Simulation summary

## Sr2Mg3O5 [Immm]
HISS results
remark: doubtful
mh* (harmonic average over directions): 0.905 mₑ

## InGa₄P₂As₃ [R3m], at 1 gigapascals
PBEsol results
V/N: 22 Å3/atom

## Heusler TiCo₂Ge, (110) plane strained biaxially by +1%
PBEsol+DMFT results
maximum long-time d-shell magnetic moment in the paramagnetic phase: 0.509 Bohr magnetons
largest unscreened (instantaneous) d-shell local moment: 1.444 Bohr magnetons
QP mass enhancement: 1.926

## W₃Ir [Pm3̄n]
r²SCAN results
remark: without LO-TO splitting
top zone-centre optical mode: 252 cm-1